Zr6Co7Al16 [Fm-3m]
functional: PBEsol
formation energy from the elements: -0.59 eV/atom

AgSbTe [C2/m]
functional: r2SCAN+rVV10
formation energy from the elements: -0.03 eV/atom

Sc<sub>3</sub>Se<sub>2</sub>S<sub>2</sub> [C2/m]
functional: the RPA on formation and cohesion (on r2SCAN's orbitals)
cohesive energy in the random-phase approximation: 5.19 eV/atom
RPA energy of formation ΔE<sub>f</sub>: -2.04 eV/atom

NaCr3O8 [C2/m]
functional: r2SCAN+U
magnetization M: 0.00 μ_B/atom